First-principles data

With LDA, we obtain for Pb3S2Cl2 [C2/m] a formation energy of -0.9 eV per atom.
With PBEsol, we obtain for WAg2Ni [P4/mmm] a formation energy of 0.8 eV per atom.
Calculations on orthorhombic Hf-Zr-Ta-Mn compound Hf₂ZrTa₃Mn₆ [Cmmm] with PBEsol (remark: doubtful: it relaxed to a cell whose proportions differ from the given one's by over 8%) yield a formation energy of -0.2 eV per atom.
Calculations on Sr2Ag3In [Cm] with r2SCAN+D3(BJ) yield a formation energy of -0.3 eV per atom.
Calculations on monoclinic Ti-Nb-Mo compound TiNbMo₂ [Pm] with HSE06 (remark: doubtful: it includes the strain energy of another functional's geometry) yield a formation energy of -0.1 eV per atom.
With rVV10, we obtain for monoclinic InAlSSe [Pm] a formation energy of -0.7 eV per atom.
With LDA, we obtain for Ti2AlC [R3m] (remark: doubtful: it includes the strain energy of another functional's geometry) a formation energy of -0.7 eV per atom.
Calculations on Ta2TiMoSi4 [Pmm2] with PBEsol yield a formation energy of -0.4 eV per atom.
With r2SCAN+SOC, we obtain for orthorhombic AgGaSSe [I2₁2₁2₁] a formation energy of -0.6 eV per atom.
With PBEsol, we obtain for tetragonal Ba₂MgTe₂Cl₂ [I4/mmm] a formation energy of -1.7 eV per atom.
With PET-OMat-S (machine-learned potential), we obtain for La2SbTe [P4/mmm] a formation energy of -1.5 eV per atom.
Calculations on trigonal Ba₃Ag₂Cd₂As₄ (barium silver cadmium arsenide) [P-3m1] with PBEsol yield a formation energy of -0.7 eV per atom.